First-principles data

Q: What does DFT-PBEsol give for P substituting for O in ZrO2 (space group P42/nmc) (1 in 16)?
A: The theoretical largest gap near E_F is 1.445 eV and the theoretical gap between the highest occupied and lowest unoccupied levels is 0.199 eV.
Measurements on undoped ZrO2 (tetragonal, P42/nmc) find a band gap of 5.8 eV.

Q: What does DFT-r2SCAN give for the (11-20) surface of AlB2-type HfB2 (space group P6/mmm) (6.3 Å film)?
A: The avg. NN distance r_NN is 1.996 Å, the vertical distance between the film's topmost and bottommost nuclei is 4.846 Å and the minimum interatomic distance is 1.751 Å.

Q: What does mBJ give for substitutional N on the O site (N_O) (site 5 of 6) in monoclinic La3YO6 (space group Cm, #8) (8.33% N)?
A: The total spin magnetic moment of the cell is 1 Bohr magnetons and the maximum local spin moment is 0.554 Bohr magnetons.

Task: estimate the HSE06+D3(BJ) result for substitutional In on the Si site (In_Si) in zincblende SiC (1 in 16) (remark: doubtful).
Answer: total spin magnetic moment of the cell 1 Bohr magnetons

Q: What does optB88-vdW give for monoclinic Ag3In(100) surface (space group C2/m, #12) (10.1 Å film) (remark: doubtful: it includes the strain energy of another functional's geometry)?
A: The surface formation energy is 0.81 J m-2.

Q: What does PBE+D3 give for a two-dimensional (2D) nanosheet of monoclinic Bi3SbTe6 (space group Cm, #8) (2 layers) (remark: doubtful)?
A: The VBM depth below vacuum is 4.98 eV.

Q: What does SevenNet-0 (machine-learned potential) give for monoclinic LiCuAl10O16 (space group P2/m, #10)?
A: The E_f is -2.83 eV atom⁻¹.

Q: What does PET-OMat-S (machine-learned potential) give for cubic MnFeRh2 (space group Fm-3m, #225)?
A: The average volume per atom is 13.9 Å3/atom.